Computed values

According to HSE06, a Ba2HgAsSb(010) slab (P21/m) (9.4-Å-thick slab) has an ionization energy of 4.13 eV.
At the HSEsol level, an Al2BP2As(100) slab (I-4m2) (3.6-Å-thick slab) shows an ionization energy of 5.69 eV.